Simulation summary

When rhombohedral SrCaZrPbO₆ (space group R3) is calculated with WC (remark: doubtful: it includes the strain energy of another functional's geometry), the mixing energy relative to Ca₂ZrPbO₆ and Sr₂ZrPbO₆ in the R3 structure is 9.257 meV atom⁻¹.